Calculated properties

r²SCAN+rVV10 predicts that the reaction O-H* + Hf(OiPr)4 → O-Hf(OiPr)3* + iPrOH (Hf(OiPr)4 = tetraisopropoxohafnium) at a full inhibitor layer of bis(dimethylamino)dimethylsilane (bound by SiMe2(NMe2)2 + H* → SiC4H12N* + C2H7N; 1.7 per nm²) on amorphous HfO2 with 6.7 OH per nm² (1.19 nm² cell) (remark: not checked against measurements; a surface atom is drawn up, over an unknown barrier; one patch of a glass that a learned potential made) has a reaction energy (from the separated reactants to the adsorbed products) of -0.38 eV and a reaction energy (from the separated reactants to the separated products) of 0.46 eV.